Calculated properties

Calculations on 6H-SiC (P63mc) (+0.5% biaxial strain in the (0001) plane) with PBEsol+D3(BJ) yield a computed smallest direct gap of 3.030 eV. In the lab, unstrained SiC (3C, F-43m) shows a smallest direct gap of 6.0 eV (298 K).